| Crystal | Functional | Remark | Energy of the substitutional In above the most stable state of In there [eV] | Energy of the pair of substitutional In and a vacancy on Rh sites above the most stable state of In there [eV] | Energy of the In interstitial or interstitialcy above the most stable state of In there [eV] |
|---|---|---|---|---|---|
| GB diffusion of In in the Σ5 (210)[001] symmetric tilt GB of fcc Rh | DFT-PBEsol | the same calculation in r2SCAN missed its lab check | 0.00 | 0.45 | 1.20 |